DFT results

When SrCdO2 (R-3m, rhombohedral) is calculated with r2SCANh, the calculated least direct gap is 3.61 eV, the density is 4.82 g/cm³ and the energy above competing phases is 184 meV/atom.

When CoVO4 (Cmcm) is calculated with r²SCAN, the calculated least direct gap is 1.23 eV.

We ran HSE on Th3Pt3As4 (I-43d, cubic) and found that its calculated least direct gap is 1.57 eV.

When RbMoNS2 (Cmcm, orthorhombic) is calculated with HSE, the calculated least direct gap is 1.45 eV.

When K2Be5H12 (P1, triclinic) is calculated with HSE, the calculated least direct gap is 5.26 eV.

When Ta2NbCl7 (I4/mmm, tetragonal) is calculated with HSE, the calculated least direct gap is 1.21 eV.

When Cs3AuC4 (Pmmm, orthorhombic) is calculated with HSE, the calculated least direct gap is 3.24 eV, the density is 4.13 g/cm³ and the energy above competing phases is 355 meV/atom.

We ran HSE on ZrSnCl6 (P31c) and found that its calculated least direct gap is 3.87 eV.